Formula	Symmetry	Functional	Bulk modulus [GPa]
Al₄As₃GaSb₂	R3m, no. 160	PET-OMat-S (machine-learned potential)	57